{"compound": "Rh₄TiZrHf₆", "space_group": "I4mm", "method": "LAK", "D(E) averaged from about 0.4 eV below to about 0.4 eV above E_F [states/eV per atom]": 0.670}
{"compound": "Cu₂Au₃", "space_group": "C2/m", "method": "r²SCAN+SOC", "D(E) averaged from about 0.4 eV below to about 0.4 eV above E_F [states/eV per atom]": 0.283}
{"compound": "Ir₂Ti₂Y", "space_group": "Fmmm", "method": "WC", "D(E) averaged from about 0.4 eV below to about 0.4 eV above E_F [states/eV per atom]": 0.892}
{"compound": "NbHf₂Te₆", "space_group": "P-31m", "method": "HSE06+D3(BJ)", "D(E) averaged from about 0.4 eV below to about 0.4 eV above E_F [states/eV per atom]": 0.413, "Hill-averaged shear modulus G_H [GPa]": 35.58, "Hill-averaged Young's modulus [GPa]": 83.47, "highest Γ-point phonon frequency of the simulation cell [cm^-1]": 219.1, "enthalpy of mixing ΔH_mix from the P-3m1 end members HfTe₂ and NbTe₂ [meV/atom]": 42.68, "Poisson's ratio (Voigt–Reuss–Hill average)": 0.173}